Computed values

| crystal | space group | system | method | remark | result |
|---|---|---|---|---|---|
| Pb3Ti2SnO9 | Cm, #8 | -4.5% [001] uniaxial strain | revTPSS | - | hole effective mass (harmonic mean over directions) 0.591 m_e |
| V8Pt | I4/mmm, #139 | - | optB86b-vdW | doubtful: it includes the strain energy of another functional's geometry | ΔEf -0.2 eV per atom |
| Ir3Ni3Cd2 | Pmmm, #47 | - | PBEsol+DMFT | - | largest lasting magnetic moment of any d shell in the paramagnetic regime 0.310 μ_B; largest instantaneous d-shell magnetic moment 1.030 μ_B; quasiparticle mass renormalisation 1.482 |
| SmLuSi | I4/mmm | - | r2SCAN meta-GGA | doubtful: it includes the strain energy of another functional's geometry | ΔEf -0.6 eV per atom |